DFT results

Task: estimate the PET-MAD-S 1.6 (machine-learned potential) result for ordered Cd₀.₅Zn₀.₅Te [P-4m2] (+1.6% axial strain along [001] at fixed cross-section).
Answer: strain energy 1.568 meV atom⁻¹ and uniaxial normal stress (compression negative) 0.973 GPa

Task: estimate the PBEsol result for orthorhombic LaTaO₄ (biaxially strained by +1.2% in the (001) plane).
Answer: strain energy 2.534 meV atom⁻¹ and direction-averaged in-plane stress σip (positive for tension) 2.800 GPa

Task: estimate the PBE+D3(BJ) result for ordered CdS₀.₅Se₀.₅ [P3m1] (+3% [0001] uniaxial strain).
Answer: strain energy 4.561 meV atom⁻¹ and uniaxial normal stress (compression negative) 1.901 GPa

Q: What does PET-OMat-S+D3(BJ) (machine-learned potential) give for ordered In₀.₇₅Ga₀.₂₅Se [Cm] (+3.6% [010] uniaxial strain)?
A: The strain energy is 6.017 meV atom⁻¹ and the uniaxial normal stress (compression negative) is 1.862 GPa.

Q: What does SevenNet-0+D3(BJ) (machine-learned potential) give for Mg₂CdZn₂O₅ [R3m] (-1% [11-20] uniaxial strain)?
A: The strain energy is 0.381 meV atom⁻¹ and the uniaxial normal stress (compression negative) is -0.958 GPa.

Q: What does PET-OMat-S (machine-learned potential) give for CoWP [Pnma] (+3% axial strain along [010] at fixed cross-section)?
A: The strain energy is 11.23 meV atom⁻¹ and the uniaxial normal stress (compression negative) is 9.612 GPa.

Task: estimate the GFN1-xTB (tight binding) result for InN [F-43m] (+3% [110] uniaxial strain).
Answer: strain energy 3.873 meV atom⁻¹ and uniaxial normal stress (compression negative) 2.574 GPa

Q: What does SevenNet-0 (machine-learned potential) give for InAl₃P₂As₂ [Pm] (+2.4% (001) biaxial strain, out-of-plane dimension fixed)?
A: The strain energy is 13.40 meV atom⁻¹ and the direction-averaged in-plane stress σip (positive for tension) is 3.623 GPa.

Q: What does MEAM (force field) give for FeMnNi [Fmm2] (-1% [100] uniaxial strain)?
A: The strain energy is 0.309 meV atom⁻¹ and the uniaxial normal stress (compression negative) is -0.822 GPa.

Task: estimate the LDA result for chalcopyrite CuGaSe2 [I-42d] (-0.75% biaxial strain in the (001) plane).
Answer: strain energy 0.708 meV atom⁻¹ and direction-averaged in-plane stress σip (positive for tension) -0.697 GPa

Task: estimate the PBEsol result for ordered PbS₀.₅Te₀.₅ [R-3m] (+1% (11-20) biaxial strain, out-of-plane dimension fixed).
Answer: strain energy 2.108 meV atom⁻¹ and direction-averaged in-plane stress σip (positive for tension) 1.163 GPa

Task: estimate the PET-OMAD-S (machine-learned potential) result for ordered Hf₀.₇₅Ti₀.₂₅N [Pm-3m] (biaxially strained by +1.5% in the (001) plane).
Answer: strain energy 8.791 meV atom⁻¹ and direction-averaged in-plane stress σip (positive for tension) 8.312 GPa

Q: What does GFN1-xTB (tight binding) give for GaAs (biaxially strained by -1% in the (001) plane)?
A: The strain energy is 1.267 meV atom⁻¹ and the direction-averaged in-plane stress σip (positive for tension) is -0.865 GPa.

Q: What does PBEsol give for Al₂CS [P3m1] (biaxially strained by -1.6% in the (11-20) plane)?
A: The strain energy is 5.640 meV atom⁻¹ and the direction-averaged in-plane stress σip (positive for tension) is -3.471 GPa.

Q: What does r²SCAN give for a 2D sheet of SnGeBi₄Se₈ (under an in-plane biaxial strain of +2%)?
A: The strain energy is 4.871 meV atom⁻¹ and the mean in-plane 2D stress (positive = tensile) is 1.915 N/m.

Q: What does MACE-MPA-0 (machine-learned potential) give for K₃NaTe₂O₆ [P-3] (biaxially strained by -1.2% in the (0001) plane)?
A: The strain energy is 1.375 meV atom⁻¹ and the direction-averaged in-plane stress σip (positive for tension) is -0.978 GPa.

Task: estimate the rev-vdW-DF2 result for HfSSe [P3m1] (biaxially strained by -3.6% in the (0001) plane).
Answer: strain energy 31.93 meV atom⁻¹ and direction-averaged in-plane stress σip (positive for tension) -6.407 GPa

Q: What does rigid-ion Morse (force field) give for Ba2SrTi3O9 [P4/mmm] (-4.5% uniaxial strain along [100])?
A: The strain energy is 13.09 meV atom⁻¹ and the uniaxial normal stress (compression negative) is -7.758 GPa.

Q: What does PET-OMat-S (machine-learned potential) give for MnCo₆Pt [P4/mmm] (-1% [110] uniaxial strain)?
A: The strain energy is 0.867 meV atom⁻¹ and the uniaxial normal stress (compression negative) is -2.378 GPa.

Q: What does PET-MAD-S 1.6 (machine-learned potential) give for ZrTa₃Nb₄N₈ [P3m1] (biaxially strained by -1% in the (0001) plane)?
A: The strain energy is 4.384 meV atom⁻¹ and the direction-averaged in-plane stress σip (positive for tension) is -6.697 GPa.

Q: What does PET-OMAD-S+D3(BJ) (machine-learned potential) give for SiO₂ [Fd-3m] (+1.2% [111] uniaxial strain)?
A: The strain energy is 1.512 meV atom⁻¹ and the uniaxial normal stress (compression negative) is 2.374 GPa.

Q: What does PET-OMat-S (machine-learned potential) give for Al₆PAs₅ [Pm] (-4.5% (001) biaxial strain, out-of-plane dimension fixed)?
A: The strain energy is 55.39 meV atom⁻¹ and the direction-averaged in-plane stress σip (positive for tension) is -9.408 GPa.

Q: What does SevenNet-0 (machine-learned potential) give for Al₂PBi [P3m1] (biaxially strained by +1.6% in the (11-20) plane)?
A: The strain energy is 3.336 meV atom⁻¹ and the direction-averaged in-plane stress σip (positive for tension) is 1.279 GPa.

Task: estimate the PBE+U result for MgCd₂Zn₃Se₆ [P31m] (+2.4% axial strain along [1-100] at fixed cross-section) (remark: doubtful: it includes the strain energy of another functional's geometry).
Answer: strain energy -11.50 meV atom⁻¹